At the DFT (r2SCAN) level, Pd4BiP (space group P2_1/m, monoclinic) shows a N(EF) including spin-orbit coupling of 0.41 per eV per atom.
At the r²SCAN+rVV10 level, SrLa5Se6 (space group C2/m, monoclinic) shows an elastic stiffness constant C11 of 117 GPa, an elastic stiffness constant C12 of 37.8 GPa, an elastic stiffness constant C13 of 56.6 GPa, an elastic stiffness constant C22 of 118 GPa, an elastic stiffness constant C23 of 57.4 GPa and an elastic stiffness constant C33 of 97.5 GPa.
At the DFT (r2SCAN) level, Cu6Au5Zn (space group Immm) shows a L* (CIELAB colour) of 85, a CIELAB a* of 4, a CIE b* of 12 and a C*ab of 13.
According to hybrid DFT (HSE06), Ba2MgWN4 (space group Pmmn) has a theoretical band gap of 2.26 eV.